La6P4TeSe in C2/m by GGA-PBEsol (remark: doubtful: it relaxed to a cell whose proportions differ from the given one's by over 8%) -> formation energy per atom -1.7 eV atom⁻¹